DFT results

- YbMn4Be10As10 (space group C2/m): r²SCAN bulk modulus 83 GPa
- CrMnSi4 (space group P4/mmm): r²SCAN theoretical band-gap energy 0.00 eV
- rock-salt lutetium monotelluride (space group #225): r²SCAN+rVV10 smallest principal plasma frequency ħω_p 6.21 eV, middle principal plasma frequency normalised by the highest 1, solar absorptance α_s (flat surface) 40 %, light transmittance τ_v of a layer of thickness 10 nm under daylight illumination 63 %, Q_LSP (−ε′/ε″) at 633 nm 0.72, R at 633 nm 52 %
- Lu2HfO5 (lutetium hafnium oxide) (space group #63): HSE theoretical band-gap energy 5.70 eV